formula & symmetry & system & method & result & experimental value \\
\hline
monoclinic ZrO$_{2}$ & P2$_{1}$/c & - & DFT-r2SCAN & electronic permittivity by r2SCAN 4.88 & ZrO2 (phase not stated): electronic permittivity 4.8 (from refractive index squared) \\
KSb2 & C2/m & - & r2SCAN with spin-orbit coupling & inversion energy by r2SCAN (negative if inverted) 1.26 eV & - \\
cubic Tl$_{3}$NbSe$_{4}$ & I$\bar{4}$3m & temperature: 600, doping: 21 & r2SCAN's bands with HSE06's correction to the gap (without spin-orbit coupling) & calculated band gap of the bands used, negative for an overlap 2.62 eV & - \\
monoclinic K$_{5}$Br$_{7}$ & C2/m & - & the Bethe-Salpeter equation (on r2SCAN's bands) & binding energy of the lowest singlet exciton by the Bethe-Salpeter equation 1.797 eV; height of the lowest singlet exciton above the lowest triplet 602.6 meV & - \\